First-principles data

Calculations on Rb2SrCd2S4 (C2/m) with DFT (PBEsol) yield a hole eff. mass (directional harmonic avg.) of 1.048 m_e, a Voigt–Reuss–Hill shear modulus of 14.47 GPa, a VRH-averaged elastic modulus E of 36.70 GPa, a Poisson's ratio (Voigt–Reuss–Hill average) of 0.268 and a longitudinal sound velocity v_l (polycrystalline) of 3.359 km s⁻¹. Calculations on Mg2Sc2Cu4B (I4/mmm) with DFT (PBEsol) yield a near-Fermi-level density of states (DOS, window half-width ≈ 0.2 eV) of 0.549 states/eV per atom. Calculations on Cs2ThCl4IBr (Cm) with SevenNet-0+D3(BJ) (machine-learned potential) yield a heat of formation of -2.21 eV/atom. Calculations on LiAgIn2Se2S2 (C2) with hybrid DFT (HSE06) yield a calculated band-gap energy of 2.06 eV. Calculations on rock-salt scandium monoselenide (Fm-3m) (under biaxial strain of +1% in the (001) plane) with MACE-MPA-0 (machine-learned potential) yield a strain-induced change in total energy of 2.405 meV per atom and a mean in-plane stress σ_∥ (positive = tensile) of 1.827 GPa. With SevenNet-0+D3(BJ) (machine-learned potential), we obtain for GaIn3As3Sb (P3m1) a heat of formation of -0.14 eV/atom. Calculations on Mo3In (Cmmm) with DFT (PBEsol) (remark: without LO-TO splitting) yield a top zone-centre optical mode of 249 cm^-1. Calculations on Pb2Ge3C (Cm) (at p = 4 GPa) with MACE-MPA-0 (machine-learned potential) yield a mean atomic volume of 22.8 Å³ per atom.